First-principles data

Sn3O4 in Pbam
functional: r²SCAN
bulk modulus: 46 GPa

Al2GeSe in I-42d, at 4 GPa
functional: PET-OMAD-S (machine-learned potential)
bulk modulus: 75 GPa

Co7Ga3 in C2/m
functional: MACE-MPA-0 (machine-learned potential)
bulk modulus: 191 GPa

Cd3Al2P4 in C2/c
functional: r²SCAN
bulk modulus: 51 GPa

MoNi2Ga in P4/mmm
functional: GGA-PBEsol
bulk modulus: 217 GPa

V8Re in I4/mmm
functional: MACE-MPA-0 (machine-learned potential)
bulk modulus: 212 GPa

CoIn in Pm-3m
functional: GGA-PBEsol
bulk modulus: 150 GPa

ScMo2AlIn3 in Cm
functional: GGA-PBEsol
bulk modulus: 124 GPa

calcium hafnium oxide (CaHfO3) in R-3
functional: GGA-PBEsol
bulk modulus: 141 GPa

Sc3Hf2N4 in R-3m
functional: PET-OMAD-S (machine-learned potential)
bulk modulus: 167 GPa

SrWO4 in I41/amd
functional: r²SCAN
bulk modulus: 69 GPa
experiment: SrWO4 (I41/a): bulk modulus = 64 GPa

Rb2AgCuTe2 in P-6m2
functional: r²SCAN
bulk modulus: 28 GPa